r²SCAN+rVV10 run on ordered SnSe₀.₇₅S₀.₂₅ (space group Pm) finished: mass per unit volume = 5.81 g cm⁻³, signed distance to the hull of all other phases (positive above) = 3 meV per atom, cohesion energy = 3.62 eV per atom
r²SCAN+rVV10 run on ordered Ga₀.₂₅Al₀.₇₅Sb₀.₅As₀.₅ (space group C2) finished: mass per unit volume = 4.40 g cm⁻³, signed distance to the hull of all other phases (positive above) = 38 meV per atom, cohesion energy = 3.62 eV per atom
r²SCAN+rVV10 run on chalcopyrite MgSiSb₂ finished: mass per unit volume = 4.11 g cm⁻³, signed distance to the hull of all other phases (positive above) = 111 meV per atom, cohesion energy = 3.15 eV per atom
r²SCAN+rVV10 run on ordered Na₀.₅Li₀.₅AlTe₂ (space group I4̄) finished: mass per unit volume = 3.88 g cm⁻³, signed distance to the hull of all other phases (positive above) = 21 meV per atom, cohesion energy = 3.33 eV per atom
DFT-r2SCAN run on InP₃N₆ (space group I4̄2d) finished: mass per unit volume = 4.14 g cm⁻³, cohesion energy = 4.58 eV per atom
r²SCAN+U run on BiCuO₂ (bismuth copper oxide) (space group P2₁/m) finished: mass per unit volume = 7.80 g cm⁻³
rev-vdW-DF2 run on KBiS2 (space group R-3m) finished: mass per unit volume = 4.81 g cm⁻³, signed distance to the hull of all other phases (positive above) = -80 meV per atom
DFT-r2SCAN run on Ti30Si6Sb18O (space group P-62m), no spin finished: mass per unit volume = 6.56 g cm⁻³, cohesion energy = 4.60 eV per atom, electronic DOS g(EF) = 0.635 per eV per atom